First-principles data

We ran HSE06 on Cd3MgS2Te2 (Pmm2) and found that its computed minimum vertical band gap is 1.690 eV.
We ran HSE06 on Au4AgBa2Sb3 (P-4m2) (+0.75% uniaxial strain along [110]) and found that its mean density of states in a window of roughly ±0.2 eV centred on EF is 0.226 states/eV per atom.
We ran HSE06 on KHBr2 (I4/mcm) (+4.5% shear strain between [001] and [100]) and found that its computed VBM–CBM gap is 5.56 eV.
We ran HSEsol on NiCo2Fe3Mn6 (Cm) (Cm order with 67% unlike pairs) and found that its computed VBM–CBM gap is 0.00 eV.
We ran PBEsol on ordered In0.5Ga0.5As0.25Sb0.75 (R-3m) (on the lattice of In2Ga2PSb3) and found that its elastic modulus C44 is 34.81 GPa, its Hill-averaged Poisson ratio is 0.351, its polycrystalline longitudinal elastic wave velocity vl is 3.770 km/s, its polycrystalline transverse sound velocity is 1.807 km/s and its Debye temperature (elastic) is 211.3 K.
When Tl3Er (Pm-3m) is calculated with PBEsol (remark: not the ground state), the total magnetic moment per atom is 0.62 Bohr magnetons per atom.
When ScRbS2 (P63/mmc) is calculated with r2SCAN+D3(BJ)+SOC, the computed minimum vertical band gap is 2.890 eV.
When Ru2La3Ge3 (C2/m) (+2% biaxial strain in the (010) plane) is calculated with PBEsol, the mean density of states in a window of roughly ±0.2 eV centred on EF is 0.589 states/eV per atom, the strain energy per atom is 7.721 meV atom⁻¹ and the average in-plane stress (tensile positive) is 2.655 GPa.